{"compound": "CaGa₃Ru₂ (110)", "space_group": "Cmcm", "system": "18.1 Å thick film", "method": "PET-OMAD-S (machine-learned potential)", "specific surface energy [J m-2]": 1.39}